Computed values

Compound & Symmetry & Case & Theory & Result \\
\hline
Si$_2$PF$_{11}$ & Cm & - & r²SCAN+rVV10 & formation enthalpy -3.14 eV atom⁻¹ \\
YBi & P63/mmc & - & r2SCAN meta-GGA & mass density 7.70 g/cm³; energy above the lowest-energy combination of other phases 28 meV per atom; density of states at the Fermi level 0.11 per eV per atom \\
KNa2Cu3P2 & R-3m & - & HSE06 hybrid DFT & calculated energy band gap 1.24 eV \\
ThGeTe & I4/mmm & - & r²SCAN with spin-orbit coupling & E$_{inv}$ (r2SCAN, negative for inverted bands) -0.23 eV \\
TiO(SeO$_4$) & P2$_1$2$_1$2$_1$ & - & r²SCAN+rVV10 & net magnetization 0.00 μB/atom \\
La4Th & I4/mmm & - & DFT (PBEsol) & intrinsic coherence length ξ$_0$ 17 nm; twice the first moment of the Eliashberg function α²F(ω) 90 meV²; Fermi-surface variation of the superconducting energy gap Δ 22 %; London penetration depth λ$_L$ in the clean limit 69 nm; ω$_{log}$ 6.8 meV \\
LiBaP & P63/mmc & carriers: electrons & PBEsol, with HSE06's band energies & electron mobility μ$_e$ along the most favorable axis, from full electron–phonon matrix elements 59 cm² V⁻¹ s⁻¹; ab-plane electron mobility μ$_e$ for tetragonal, trigonal or hexagonal symmetry 59 cm² V⁻¹ s⁻¹; μ$_e$ ∥ c in a uniaxial crystal 41 cm² V⁻¹ s⁻¹; electron mobility weighted by the density-of-states effective mass to the power 3/2 75 cm² V⁻¹ s⁻¹; electron momentum relaxation time 13 fs; absolute value of the Seebeck coefficient S at n = 10¹⁸ cm⁻³ (n-type, same model) 510 μV K⁻¹ \\
Pa-Ni compound PaNi$_5$ & F-43m & - & r2SCAN meta-GGA & net magnetization 0.15 μB/atom \\
AlOF & Pmn2$_1$ & - & r2SCAN meta-GGA & average volume per atom 9.3 Å³/atom \\
potassium zinc scandium selenide KZnScSe$_3$ & Cmcm & - & r²SCAN, of the electrons alone, at long wavelengths & birefringence δ 0.477; refr. index 2.413 \\
hafnium niobium boride HfNbB$_3$ & Cmcm & - & r²SCAN+rVV10 & formation enthalpy -0.99 eV atom⁻¹ \\
K-Na-Bi compound K$_2$NaBi & P6$_3$/mmc & - & r²SCAN+rVV10 & mass density 3.33 g/cm³; energy above the lowest-energy combination of other phases -10 meV per atom; atomisation energy per atom 1.91 eV atom⁻¹ \\